Calculated properties

polar o-phase (Pca21) Hf0.5Zr0.5O2 (110) film with 8 layers of metal ions and vacuum on both sides, polar axis c, Hf and Zr in alternate planes, with 1 H2O taken up on each face per 37 Å² cell; LDA on r2SCAN+rVV10 geometries (remark: the same calculation in r2SCAN+rVV10 missed its lab check); surface energy σ (mean of both faces, relative to the crystal and free H2O at 0 K): 0.80 J m⁻²; E_ads per H2O on the clean slab (negative if exothermic): -2.270 eV
freestanding (211)-oriented antipolar Pbca HfO2 thin film with a thickness of 2 cation layers, indexed on a 10.0 × 5.2 × 5.0 Å cell, bare; LDA on r2SCAN+rVV10 geometries (remark: not checked against measurements); surface energy σ (mean of both faces): 1.54 J m⁻²; energy above the bulk monoclinic (P21/c) polymorph: 1106.3 meV per cation; parent-crystal ΔE vs. bulk monoclinic (P21/c): 28.9 meV per cation; absolute electrostatic potential energy difference between the vacuum regions on either side of the slab: 0.00 eV
unsupported 5-cation-layer ZrO2 (111) slab cleaved from the monoclinic P21/c phase, with 1 NH3 taken up on each face per 49 Å² cell; r2SCAN on r2SCAN+rVV10 geometries (remark: not checked against measurements); surface energy σ (mean of both faces, relative to the crystal and free NH3 at 0 K): 0.89 J m⁻²; E − E_ref (ref.: bulk monoclinic P21/c with isolated NH3 at 0 K): 275.2 meV per cation; E_ads per NH3 on the clean slab (negative if exothermic): -1.382 eV